Simulation summary

AlAs, (10-10) slab, approximately 14 Å thick, with N on the outermost As sites; LAK; electron affinity: 3.21 eV
SnGeSe2 (space group R3m), (11-20) surface, 8.2 Å film; DFT-r2SCAN; ionization potential: 5.01 eV
Nb$_{4}$LiNa$_{3}$O$_{12}$ (space group C2, #5); MACE-MPA-0+D3(BJ) (machine-learned potential); formation energy: -2.56 eV per atom
Sn$_{7}$C (space group P-43m, #215); PBE+D3(BJ); density of states within about 0.4 eV of the Fermi level: 0.326 states/eV per atom
Ga2TeS (space group P-6m2), neutral Ga interstitial, under +1.5% of biaxial strain in the (0001) plane (on the ordered crystal's own axes), 32-atom cell; PBE+D3(BJ); largest shift of a host atom: 0.242 Å
RuNiGe2 (space group P4/mmm); PET-OMat-S (machine-learned potential); volume: 13.5 Å³ per atom
LaRu4P12 (space group Im-3), Ir substituting for Ru, 1 in 8; SevenNet-0 (machine-learned potential); substitution energy: -0.23 eV
AlTi$_{2}$Si$_{2}$Ge (space group C2, #5); DFT-r2SCAN; density: 4.627 g/cm³; mean distance to the nearest neighbour: 2.580 Å; mean distance from Ge to its 10 nearest neighbours: 2.736 Å; mean distance from Al to its 10 nearest neighbours: 2.733 Å
cubic TiH$_{2}$, tin dopant on a titanium site, 1 of 16 replaced; DFT-PBEsol; density of states within about 0.4 eV of the Fermi level: 0.464 states/eV per atom
NbWTe4 (space group Cm); PBE+D3(BJ); lattice constant a: 13.45 Å; lattice constant b: 3.579 Å; lattice constant c: 6.178 Å; density: 8.898 g/cm³; mean distance to the nearest neighbour: 2.726 Å; β of the conventional cell: 98.91 °
Ge$_{7}$Sn (space group P3m1, #156), neutral antisite germanium on the tin sublattice, +3% biaxial strain in the (0001) plane, 32-atom supercell; RPBE; theoretical gap between filled and empty levels: 0.000 eV
MgI$_{2}$O$_{6}$ (space group P3, #143), two-dimensional crystal, 1L; revTPSS (remark: doubtful); ionization potential: 8.84 eV
Hf5ScFeSb2 (space group Amm2); SCAN; density of states within about 0.4 eV of the Fermi level: 0.646 states/eV per atom; energy of mixing from Sc6FeSb2 and Hf6FeSb2 in the P-62m structure: 27.04 meV/atom
AlAs4GaIn2 (space group R3m, No. 160), point defect Ga_As^{×} (next to 1 Al and 3 In), 32-atom cell, μi = μi(pure element); DFT (LDA) (remark: doubtful); formation energy: 1.71 eV
V$_{3}$NbSe$_{8}$ (space group C2/m, #12); optB88-vdW (remark: doubtful: it includes the strain energy of another functional's geometry); formation energy: -0.66 eV per atom
BiGaCu$_{2}$(11-20) surface (space group P-6m2, #187), 8.1-Å-thick slab; PW91; density of states within about 0.2 eV of the Fermi level: 0.534 states/eV per atom